compound & space group & system & method & calculated E_gap [eV] \\
\hline
tetragonal Ca₂LiPO & P4/mmm & - & CAM-B3LYP & 3.99 \\
cubic intermetallic ZrAuZn₂ & Fm3̄m & keeping the TiAuZn₂ lattice & HSE06 & 0.00 \\